Task: estimate the r2SCAN+rVV10 result for rutile-structured TiO2 ((101) film clamped to the lattice of IrO2, space group P21/c, the ideal rutile cell's axes) (remark: not checked against measurements).
Answer: lattice constant a 4.630 Å, b 4.474 Å, lattice parameter c 2.959 Å, cell volume divided by the number of formula units 30.65 Å3 and maximum absolute deviation of the lattice angles α, β, γ from 90° 0.4 degrees

Task: estimate the DFT (LDA) result for RP-phase Sr3Zr2O7 ((001) film at 0% biaxial strain, space group Cmc21, the ideal Ruddlesden-Popper cell's axes a ≤ b) (remark: not checked against measurements).
Answer: lattice constant a 4.068 Å, b 4.068 Å, lattice parameter c 20.582 Å, cell volume divided by the number of formula units 170.28 Å3 and ⟨B–X–B⟩ angle (B = octahedral cation, X = bridging anion) 155.8 degrees

Q: What does DFT (r2SCAN) give for wurtzite Al0.75Sc0.25N with La on 8.33% of the cation sites (stress-free, one quasi-random Al32Sc12La4N48 cell) (remark: not checked against measurements)?
A: The a is 3.296 Å and the lattice constant c is 5.106 Å.

Q: What does DFT (LDA) give for Gd-substituted Al0.67Sc0.33N in the layered hexagonal phase, kept flat, with Gd at 16.7% cation-site occupancy (stress-free, one quasi-random Al24Sc16Gd8N48 cell) (remark: not checked against measurements)?
A: The a is 3.517 Å and the lattice constant c is 4.453 Å.